When the (103) surface of SiTeS in I212121 is calculated with r2SCAN+rVV10 (remark: may be polar), the surface energy γ is 0.6 J/m^2.
We ran DFT (r2SCAN) on a (210)-oriented surface of ramsdellite-type O2Ti and found that its surface energy γ is 0.7 J/m^2. In the lab, O2Ti (rutile, P42/mnm) shows a mean surface energy of 2.2 J/m² (calorimetry).
We ran DFT (r2SCAN) on a (001)-oriented surface of triclinic Mg2O8Ti3 in P-1, triclinic and found that its surface energy γ is 0.9 J/m^2.
We ran DFT (r2SCAN) on a (100)-oriented surface of triclinic CsHf7InO16 in P1, triclinic and found that its surface energy γ is 0.8 J/m^2.
When a (011)-oriented surface of orthorhombic BaPd4Sb4 in Cmcm, orthorhombic is calculated with DFT (r2SCAN), the surface energy γ is 0.5 J/m^2.
When a (0001)-oriented surface of hexagonal AlHfMo3O8 in P6_3mc, hexagonal is calculated with r2SCAN+U (remark: may be polar), the surface energy γ is 1.6 J/m^2.
We ran DFT (r2SCAN) on a (0001)-oriented surface of trigonal Ir2O6Sr in P-31m, trigonal and found that its surface energy γ is 0.9 J/m^2.
We ran DFT (r2SCAN) on the (01-12) surface of Y3N2S in P-3m1 and found that its surface energy γ is 1.0 J/m^2.
We ran DFT (r2SCAN) on a (010)-oriented surface of orthorhombic LaPtRh3SbTe3Y3 in Amm2, orthorhombic and found that its surface energy γ is 1.1 J/m^2.
We ran DFT (r2SCAN) on the (100) surface of Re6OsIr in Pmm2 and found that its surface energy γ is 2.9 J/m^2.
When the (130) surface of BaCu4Te2 in Cmmm is calculated with DFT-PBEsol, the surface energy γ is 0.4 J/m^2.
We ran r2SCAN+rVV10 on a (02-21)-oriented surface of rhombohedral ClF3Si in R3m, rhombohedral and found that its surface energy γ is 0.1 J/m^2.
When a (701)-oriented surface of orthorhombic Pb2Se11 in P2_12_12, orthorhombic is calculated with r2SCAN+rVV10 (remark: perhaps lowered by a distortion), the surface energy γ is 0.3 J/m^2.
We ran DFT (r2SCAN) on the (112) surface of Zr5Cu4 in I4/mmm and found that its surface energy γ is 1.8 J/m^2.
When a (111)-oriented surface of cubic Fe3Pt in Fm-3m, cubic is calculated with DFT (r2SCAN), the surface energy γ is 2.2 J/m^2.
When a (211)-oriented surface of tetragonal Ba4LaO4 in I4/m, tetragonal is calculated with DFT (r2SCAN), the surface energy γ is 0.3 J/m^2.
We ran DFT (r2SCAN) on a (100)-oriented surface of orthorhombic Ga2Li4Zn in Cmcm, orthorhombic and found that its surface energy γ is 0.8 J/m^2.
We ran DFT (r2SCAN) on a (001)-oriented surface of monoclinic C9Fe5Lu9 in P2_1/m, monoclinic and found that its surface energy γ is 1.9 J/m^2.
We ran r2SCAN+rVV10 on a (10-12)-oriented surface of trigonal BrClNa2Rb2Sb2Sn2 in P-3m1, trigonal and found that its surface energy γ is 0.4 J/m^2.
We ran DFT (r2SCAN) on the (001) surface of AgCu2VSe4 in P-42m (remark: may be polar) and found that its surface energy γ is 0.5 J/m^2.
We ran DFT (r2SCAN) on a (10-12)-oriented surface of hexagonal AlSiY in P6_3/mmc, hexagonal and found that its surface energy γ is 1.2 J/m^2.
When a (0001)-oriented surface of rhombohedral Bi2HgS2Se2 in R-3m, rhombohedral is calculated with r2SCAN+D4, the surface energy γ is 0.1 J/m^2.
When a (10-10)-oriented surface of AlHf2N MAX phase is calculated with DFT (r2SCAN), the surface energy γ is 1.7 J/m^2.
We ran DFT (r2SCAN) on a (3-2-12)-oriented surface of rhombohedral B6GaO18ScSr6 in R-3, rhombohedral and found that its surface energy γ is 1.1 J/m^2.
We ran r2SCAN+rVV10 on the (001) surface of PbAs2Te4 in C2/m and found that its surface energy γ is 0.2 J/m^2.
We ran DFT (r2SCAN) on a (120)-oriented surface of tetragonal Sb4Ta5 in I4/m, tetragonal (remark: perhaps lowered by a distortion) and found that its surface energy γ is 1.0 J/m^2.
We ran r2SCAN+rVV10 on a (22-1)-oriented surface of monoclinic Cs2P7Tl in Cc, monoclinic and found that its surface energy γ is 0.2 J/m^2.
When a (01-12)-oriented surface of rhombohedral H6IrY in R-3m, rhombohedral is calculated with DFT (r2SCAN), the surface energy γ is 0.4 J/m^2.
When a (010)-oriented surface of triclinic As2Bi2O5S in P-1, triclinic is calculated with r2SCAN+D4, the surface energy γ is 0.4 J/m^2.
When the (2-1-13) surface of CaCo2GeO6 in R-3 (no spin) is calculated with r2SCAN+rVV10, the surface energy γ is 1.6 J/m^2.
We ran DFT (r2SCAN) on a (10-17)-oriented surface of rhombohedral N2Tc3 in R-3m, rhombohedral and found that its surface energy γ is 2.2 J/m^2.
We ran DFT (r2SCAN) on a (001)-oriented surface of tetragonal CCa4OPb2Y2 in P4/mmm, tetragonal and found that its surface energy γ is 0.9 J/m^2.